Simulation summary

RPBE on rescaled r2SCAN geometries predicts that the Ni-C pair (Ni on Cu's site and interstitial C) in Cu (Fm-3m) (108-site supercell, 3.13 Å apart, sharing 3 host neighbours, C beside 6 Cu) (remark: not checked against measurements; may not be converged with the k-mesh) has a binding energy E_b (positive values indicate an attractive interaction) of -0.042 eV.
r2SCAN+rVV10 gives single Cd adatom on a free-standing pristine 1T-SnS₂ monolayer (remark: this method missed its lab check; may not be converged; a lower state that displaces an atom of the sheet isn't counted) a depth of the deepest binding site below the free-atom energy (positive if bound) of 0.27 eV and a formation energy at the most stable site, referenced to bulk Cd of 1.06 eV.
PBEsol on rescaled r2SCAN geometries gives the substitutional Mn-Ti pair (both on Al sites) in aluminum (Fm3̄m) (108 atoms in the defect-free supercell) (remark: the same calculation in r2SCAN missed its lab check on indium's pairs in Cu and Ag; may not be converged with the k-mesh) a maximum binding energy among the configurations examined (attraction positive) of 0.064 eV.